| Crystal | Case | Theory | Remark | Result |
|---|---|---|---|---|
| m-ZrO$_2$ (001) slab in vacuum (P21/c, 6 cation layers) | 2×1 cell, bare, doped with 1 Si for Zr per 54 Å² cell, dopants in the second cation layer | r2SCAN on r2SCAN+rVV10 geometries | not checked against measurements | solution energy with α-cristobalite consumed and monoclinic ZrO$_2$ released 0.787 eV per Si; vacuum-level offset of the doped film minus that of the undoped film (dopant-side face relative to the opposite face) -0.25 eV |
| substrate-free Hf$_{0.5}$Zr$_{0.5}$O$_2$ film 6 cation layers thick, cut parallel to the (001) plane of the antipolar Pbca crystal | indexed on a 10.0 × 5.2 × 5.1 Å cell, Hf and Zr in alternate planes, bare, doped with 1 Si for Hf per 53 Å² cell, dopants in the outermost cation layer | r2SCAN on r2SCAN+rVV10 geometries | not checked against measurements | solution energy with α-cristobalite consumed and monoclinic HfO$_2$ released -0.310 eV per Si; vacuum-level offset of the doped film minus that of the undoped film (dopant-side face relative to the opposite face) 0.16 eV |